1. N on O's site in amorphous In-Ga-Zn oxide (In:Ga:Zn = 1:1:4), at an O site originally bonded to Zn at 1.87 Å, Zn at 1.92 Å, Zn at 1.93 Å, In at 2.24 Å: HISS (remark: a learned potential made the glass; not checked against measurements, and a related check on crystals missed; a single hole may be bound too weakly; one site in one model) effective two-electron correlation energy (U_eff) 0.11 eV
2. O-vacancy defect near the interface of an amorphous SiO2 film on amorphous InGaZnO4 (model #2), a-InGaZnO4 side, 5.5 Å from interface 2, local coordination 3 Ga + 1 In: r2SCAN (remark: one site in one model; not converged with the cell's size; a lower structure may be missing; the same calculation in HSE06 missed its lab check) Hubbard U of the defect level, U_eff, with q = +1 as the middle charge state -0.90 eV
3. a Si dangling bond (backed by three O) near the interface of SiO2 on Si(001) (model 4), 3.3 Å into the amorphous SiO2 from interface 1: HISS (remark: one site in one model; its depth differs with its charge; the same calculation in HSE06 missed its lab check) Hubbard U of the defect level, U_eff, with q = 0 as the middle charge state 1.57 eV
4. O interstitial defect in a low-density amorphous InGaZnO4 network (5.24 g cm⁻³), at a site where it rests at charge 0 as a peroxide ion, with O bonded to Ga at 1.99 Å, In at 2.21 Å, and O bonded to Zn at 2.07 Å, In at 2.25 Å, Zn at 2.29 Å: HSE06 (remark: a learned potential made the glass; not checked against measurements, and a related check on crystals missed; a single hole may be bound too weakly; one site in one model; includes a lasting rearrangement of the glass; a lower form of another sort isn't counted) effective two-electron correlation energy (U_eff) -1.59 eV
5. N_O in amorphous In-Ga-Zn-O (In:Ga:Zn = 10:1:1), in place of an O atom that had two Ga neighbors at 1.84 and 1.86 Å and one Zn neighbor at 1.94 Å: HISS (remark: a learned potential made the glass; not checked against measurements, and a related check on crystals missed; a single hole may be bound too weakly; one site in one model; includes a lasting rearrangement of the glass) effective two-electron correlation energy (U_eff) 0.22 eV
6. interstitial O near the interface of amorphous Al2O3 on amorphous InGaZnO4, 5.0 Å into the amorphous Al2O3 from interface 2, bonded to 2 Al + 1 O at charge 0, bonded to 3 Al at charge -2: HSE06 (remark: one site in one model; not converged with the cell's size; this method missed its lab check) Hubbard U of the defect level, U_eff, with q = -1 as the middle charge state -0.55 eV
7. O vacancy in the vicinity of the a-In3GaZn2O8/a-Al2O3 interface, a-Al2O3 side, 0.4 Å from interface 2, local coordination 2 Al + 2 Zn: TASK (remark: one site in one model; a lower structure may be missing; the same calculation in HSE06 missed its lab check) Hubbard U of the defect level, U_eff, with q = +1 as the middle charge state -1.93 eV
8. oxygen vacancy near the a-Al2O3/β-Ga2O3(-201) interface, at a depth of 1.0 Å in amorphous Al2O3 from interface 2, 3-fold coordinated by Al: TASK (remark: one site in one model; a lower structure may be missing; the same calculation in HSE06 missed its lab check) Hubbard U of the defect level, U_eff, with q = +1 as the middle charge state -0.89 eV
9. N3≡Ga• dangling bond near the HfO2/GaN(0001) interface, 0.7 Å into the GaN from its (0001) gallium-face interface with HfO2 (interface 1): HISS (remark: one site in one model; the same calculation in HSE06 failed its lab check on Si and SiC) Hubbard U of the defect level, U_eff, with q = 0 as the middle charge state 0.50 eV
10. N_O in amorphous In-Ga-Zn-O (In:Ga:Zn = 2:2:1), in place of an O atom that had two Ga neighbors at 1.83 and 1.99 Å and one In neighbor at 2.14 Å: HISS (remark: a learned potential made the glass; not checked against measurements, and a related check on crystals missed; a single hole may be bound too weakly; one site in one model) effective two-electron correlation energy (U_eff) 1.16 eV
11. O_i defect in amorphous In-Zn oxide, cation ratio In:Zn = 1:1, at a site where it rests at charge 0 as a peroxide ion, with O bonded to Zn at 2.16 Å, In at 2.18 Å, In at 2.30 Å, and O bonded to Zn at 2.16 Å, In at 2.16 Å, In at 2.39 Å: HSE06 (relaxed in HSE06) (remark: a learned potential made the glass; not checked against measurements, and a related check on crystals missed; one site in one model; a lower form of another sort isn't counted) effective two-electron correlation energy (U_eff) -1.21 eV
12. interstitial O2 molecule in amorphous In-Ga-Zn oxide (In:Ga:Zn = 3:1:2), mean over sites next to voids: HSE06 (relaxed in HSE06) (remark: a learned potential made the glass; not checked against measurements, and a related check on crystals missed) effective two-electron correlation energy (U_eff) 0.19 eV
13. H interstitial near the Al2O3/GaN(0001) interface, Ga-face (0001) GaN against a-Al2O3, interface 1, 3.7 Å into the amorphous side, neighbours 1 O (charge +1) or 2 Al (charge -1): TASK (remark: one site in one model; its depth differs with its charge; the same calculation in HSE06 missed its lab check) Hubbard U of the defect level, U_eff, with q = 0 as the middle charge state -4.09 eV
14. O vacancy near the a-HfO2/monolayer-WSe2 interface, at a depth of 2.0 Å in amorphous HfO2 from interface 2, 3-fold coordinated by Hf: TASK (remark: one site in one model; the defect moves or rebonds away from this site; a lower structure may be missing; the same calculation in HSE06 missed its lab check) Hubbard U of the defect level, U_eff, with q = +1 as the middle charge state -2.49 eV
15. self-trapped holes (a peroxide at charge +2) in amorphous In-Ga oxide (In:Ga = 1:1), on atoms within a few Å of an O site at the top of the valence band, originally bonded to Ga at 1.82 Å, Ga at 1.88 Å, In at 2.26 Å: DD-PBE0 (remark: a learned potential made the glass; not checked against measurements, and a related check on crystals missed; a single hole may be bound too weakly; one site in one model) effective two-electron correlation energy (U_eff) -0.53 eV
16. interstitial O2 molecule in amorphous In-Ga-Zn oxide (In:Ga:Zn = 2:1:1), mean over sites next to voids: DD-PBE0 (remark: a learned potential made the glass; not checked against measurements, and a related check on crystals missed) effective two-electron correlation energy (U_eff) 0.14 eV
17. interstitial O in amorphous In-Ga-Zn oxide (In:Ga:Zn = 1:3:2), at a site where it rests at charge 0 as a peroxide ion, with O bonded to Zn at 1.98 Å, Zn at 2.07 Å, and O bonded to Ga at 1.85 Å, Ga at 2.13 Å: DD-PBE0 (remark: a learned potential made the glass; not checked against measurements, and a related check on crystals missed; a single hole may be bound too weakly; one site in one model; includes a lasting rearrangement of the glass) effective two-electron correlation energy (U_eff) -0.56 eV
18. O_i defect in amorphous Ga-Zn oxide, cation ratio Ga:Zn = 1:2, at a site where it rests at charge 0 as a peroxide ion, with O bonded to Zn at 1.97 Å, Zn at 2.04 Å, Zn at 2.20 Å, and O bonded to Zn at 2.01 Å, Ga at 2.20 Å, Zn at 2.50 Å: r2SCAN (remark: a learned potential made the glass; not checked against measurements, and a related check on crystals missed; a single hole may be bound too weakly; one site in one model; includes a lasting rearrangement of the glass) effective two-electron correlation energy (U_eff) -0.25 eV
19. interstitial H near the interface of pseudomorphic Ge on Si(001), 2.7 Å into the Si from interface 1, bonded to 1 Ge + 1 Si at charge +1, bonded to 1 Si at charge -1: TASK (remark: one site in one model; its depth differs with its charge; the same calculation in HSE06 missed its lab check) Hubbard U of the defect level, U_eff, with q = 0 as the middle charge state -0.44 eV
20. vacant C site near the SiO2/4H-SiC interface, SiO2 on both polar faces, SiC side of interface 1 between Si-face 4H-SiC(0001) and SiO2, depth 6.4 Å, site with bonds to 4 Si: r2SCAN (remark: one site in one model; the same calculation in HSE06 missed its lab check) Hubbard U of the defect level, U_eff, with q = +1 as the middle charge state 0.22 eV, Hubbard U of the defect level, U_eff, with q = 0 as the middle charge state 0.88 eV, Hubbard U of the defect level, U_eff, with q = -1 as the middle charge state 0.14 eV
21. V_N near the Si3N4/Si(001) interface, at a depth of 0.3 Å in amorphous Si3N4 from interface 1, 3-fold coordinated by Si: TASK (remark: one site in one model; a nearby site is lower; a lower state of another sort isn't counted; the carrier is trapped on other atoms nearby; the defect moves or rebonds away from this site; not converged with the cell's size; the same calculation in HSE06 missed its lab check) Hubbard U of the defect level, U_eff, with q = 0 as the middle charge state 0.66 eV
22. O interstitial in amorphous In-Ga-Zn-O (In:Ga:Zn = 5:1:3), at a site where it rests at charge 0 as a peroxide ion, with O bonded to In at 2.15 Å, In at 2.15 Å, Ga at 2.33 Å, and O bonded to Ga at 1.91 Å, In at 2.51 Å: HISS (remark: a learned potential made the glass; not checked against measurements, and a related check on crystals missed; a single hole may be bound too weakly; one site in one model) effective two-electron correlation energy (U_eff) -0.69 eV
23. interstitial O2 molecule in amorphous In-Ga-Zn oxide (In:Ga:Zn = 4:1:1), site bordering a void, geometry at charge 0: spin-triplet O2, both O atoms without metal bonds: HSE06 (remark: a learned potential made the glass; not checked against measurements, and a related check on crystals missed; one site in one model) effective two-electron correlation energy (U_eff) -0.03 eV
24. interstitial molecular O2 in amorphous indium gallium oxide (In:Ga = 2:1), at a void-edge site hosting molecular O2 (S = 1) at q = 0, one O coordinated to In at 2.62 Å and the other to no metal: HSE06 (remark: a learned potential made the glass; not checked against measurements, and a related check on crystals missed; one site in one model) effective two-electron correlation energy (U_eff) -0.12 eV
25. O interstitial in amorphous In-Ga-Zn-O (In:Ga:Zn = 2:1:3), site mean: HSE06 (relaxed in HSE06) (remark: a learned potential made the glass; not checked against measurements, and a related check on crystals missed) effective two-electron correlation energy (U_eff) -0.86 eV
26. O_i defect in amorphous In-Ga oxide, cation ratio In:Ga = 1:5, at a site where it relaxes in charge state 0 to a peroxide ion, with O–Ga bonds of 1.99 and 2.07 Å on one O and 1.88 and 2.34 Å on the other: r2SCAN (remark: a learned potential made the glass; not checked against measurements, and a related check on crystals missed; a single hole may be bound too weakly; one site in one model; a lower form of another sort isn't counted) effective two-electron correlation energy (U_eff) -0.15 eV
27. interstitial O2 molecule in amorphous In-Ga-Zn oxide (In:Ga:Zn = 3:1:1), site bordering a void, geometry at charge 0: spin-triplet O2, both O atoms without metal bonds: r2SCAN (remark: a learned potential made the glass; not checked against measurements, and a related check on crystals missed; one site in one model; includes a lasting rearrangement of the glass; in a larger cell the conduction band may take its electrons) effective two-electron correlation energy (U_eff) 0.14 eV
28. O vacancy in the vicinity of the a-InGaZnO4/a-HfO2 interface, a-InGaZnO4 side, 6.3 Å from interface 1, local coordination 2 Ga + 1 In: r2SCAN (remark: one site in one model; a nearby site is lower; a lower state of another sort isn't counted; includes a wider rearrangement of the stack; not converged with the cell's size; a lower structure may be missing; the same calculation in HSE06 missed its lab check) Hubbard U of the defect level, U_eff, with q = +1 as the middle charge state -1.36 eV
29. interstitial O in amorphous In-Ga-Zn oxide (In:Ga:Zn = 1:4:1), at a site where it rests at charge 0 as a peroxide ion, with O bonded to Ga at 2.06 Å, In at 2.26 Å, Zn at 2.29 Å, and O bonded to Ga at 1.97 Å, In at 2.17 Å: r2SCAN (remark: a learned potential made the glass; not checked against measurements, and a related check on crystals missed; a single hole may be bound too weakly; one site in one model) effective two-electron correlation energy (U_eff) -0.83 eV
30. O interstitial in amorphous In-Ga-Zn-O (In:Ga:Zn = 1:3:6), at a site where it rests at charge 0 as a peroxide ion, with O bonded to Ga at 1.92 Å, Zn at 2.02 Å, and O bonded to Zn at 2.05 Å, Zn at 2.06 Å, In at 2.65 Å: DD-PBE0 (remark: a learned potential made the glass; not checked against measurements, and a related check on crystals missed; a single hole may be bound too weakly; one site in one model) effective two-electron correlation energy (U_eff) -0.93 eV
31. an O vacancy near the interface of SiO2 on Si3N4, 1.4 Å into the amorphous SiO2 from interface 2, at a site bonded to 2 Si: HSE06 (remark: one site in one model; the defect moves or rebonds away from this site; this method missed its lab check) Hubbard U of the defect level, U_eff, with q = +1 as the middle charge state -0.60 eV
32. interstitial H near SiO2 on polar GaN faces, in GaN, 4.8 Å from interface 2 on its N face (000-1) facing SiO2, relaxed with 1 N bond(s) at charge +1 and 3 Ga bond(s) at charge -1: HISS (remark: one site in one model; the same calculation in HSE06 missed its lab check) Hubbard U of the defect level, U_eff, with q = 0 as the middle charge state -2.05 eV